Calculated properties

- Ac2AgS(101) slab (Cmcm): r²SCAN+rVV10 work function 2.7 eV
- SrTaO3(101) slab (I4/mcm): r²SCAN work function 2.4 eV
- Hf3Ti2Ta7Au3(010) slab (Cmmm): GGA-PBEsol work function 4.8 eV
- Y2ZrN3(10-10) slab (P6_3/mmc): r²SCAN work function 2.8 eV
- rock-salt TaC (Fm-3m), (100) surface: r²SCAN work function 3.6 eV; vs experimental value: TaC (Fm-3m): work function 3.7 eV (approximate, in vacuum)
- BaZr2Ru3PtAl2 (P4/nmm), (001) surface: r²SCAN work function 2.2 eV
- GeIrO4(100) slab (Cmmm): r²SCAN work function 6.1 eV
- ScGa2 (Imma), (112) surface: r²SCAN work function 4.1 eV
- Fe5GeSi2 (Cmcm), (001) surface: r²SCAN work function 4.1 eV
- antiperovskite La3InO(110) slab: r²SCAN+rVV10 work function 2.8 eV
- NaCaPt6Cu2B2(0001) slab (P6/mmm): r²SCAN work function 3.6 eV
- NbZnGaAl (I-4m2), (110) surface: r²SCAN work function 4.3 eV